DFT results

According to PBEsol, CuRh3 intermetallic (No. 221) has a mass density of 11.79 g/cc, a mean nearest-neighbour (NN) spacing of 2.646 angstrom, a unit cell dimension a of 3.743 angstrom, an average nearest-neighbor distance around Rh (CN = 12) of 2.646 angstrom and an average nearest-neighbor distance around Cu (CN = 12) of 2.646 angstrom.